DFT results

compound, symmetry, system, functional, remark, result
TaFeIrAl, I-4m2, -, PBEsol, -, density of states N(E) averaged over approximately EF ± 0.4 eV 0.425 states/eV per atom; highest spin moment of any atom 1.377 μB
orthorhombic SrCuO₂, -, "Al_{Cu} center, 1 of 8 replaced", HSE06, -, density of states N(E) averaged over approximately EF ± 0.4 eV 0.161 states/eV per atom
Cu₂Ti₃CrS₈, R-3m, -, HSE06, not the ground state, density of states N(E) averaged over approximately EF ± 0.4 eV 0.181 states/eV per atom; highest spin moment of any atom 2.917 μB
Co₃Cu₃S₈, R-3m, -, OFR2, -, density of states N(E) averaged over approximately EF ± 0.4 eV 0.543 states/eV per atom